Simulation summary

Q: What does LAK on r2SCAN+rVV10 geometries give for N-substituted 2H-WS<sub>2</sub> (P63/mmc, 1% of S replaced, N_N = 3.7×10²⁰ cm⁻³) (bulk layered crystal, periodic array of neutral dopants, at the undoped r2SCAN+rVV10 lattice, no spin-orbit coupling) (remark: not checked against measurements)?
A: The Fermi level below the valence band edge (undoped host with as many holes in rigid bands) is 0.277 eV and the density of states at the Fermi level (undoped host with as many holes in rigid bands) is 2.1e+21 per eV per cm³.

Task: estimate the LAK on r2SCAN geometries result for 1.56 at.% Zn-substituted Ge (Fd-3m, impurity density 6.8×10²⁰ cm⁻³) (periodic array of neutral dopants, at the undoped r2SCAN lattice, no spin-orbit coupling, conduction band edge taken at L) (remark: not checked against measurements).
Answer: Fermi level below the valence band edge (undoped host with as many holes in jellium) 0.483 eV

Task: estimate the HSE06 on r2SCAN geometries result for InAlP2 (P-4m2) with Zn on 12.5% of the Al sites (1.4×10²¹ cm⁻³) (ordered alloy, periodic array of neutral dopants, at the undoped r2SCAN lattice, no spin-orbit coupling) (remark: not checked against measurements).
Answer: Fermi level below the valence band edge 0.271 eV and Fermi level below the conduction band edge 2.505 eV

Task: estimate the r2SCAN on r2SCAN+rVV10 geometries result for Ta-substituted 2H-MoTe<sub>2</sub> (P63/mmc, 2% of Mo replaced, N_Ta = 2.6×10²⁰ cm⁻³) (bulk layered crystal, periodic array of neutral dopants, at the undoped r2SCAN+rVV10 lattice, no spin-orbit coupling) (remark: not checked against measurements).
Answer: Fermi level below the valence band edge (undoped host with as many holes in rigid bands) 0.097 eV and density of states at the Fermi level (undoped host with as many holes in rigid bands) 5.3e+21 per eV per cm³